clean TiN(100) surface, reaction Y(MeCp)3 → C18H20Y* + H* (by C-H scission, on the surface's metal atoms; Y(MeCp)3 = tris(methylcyclopentadienyl)yttrium) at a full inhibitor layer of aniline (bound by aniline → C6H6N* + ½ H2; 4.5 per nm²), A = 1.78 nm² per cell; r²SCAN+rVV10 (remark: not checked against measurements; a product has no bond to the surface, and might desorb; other bonds change too); energy of the adsorbed products relative to the separated reactants: 1.14 eV